The C$_{\mathrm{Si}}$-F$_{\mathrm{C}}$ complex in 4H-silicon carbide (4H polytype, charge +2, spin 1/2, on the hexagonal site of Si and the quasi-cubic site of C, about Cs symmetry, nucleus: C with 4 Si at 1.88 to 1.89 Å, 4.42 Å from the atom with the most spin, mean of 2 alike) was studied in DD-PBE0 on HSE06 geometries, where its isotropic ¹³C hyperfine coupling constant equals 22.8 MHz, its dipolar ¹³C hyperfine coupling constant T (A∥ = a$_{iso}$ + 2T) equals 1.46 MHz and its spin density integrated over the atom's Voronoi cell equals 0.017 electrons.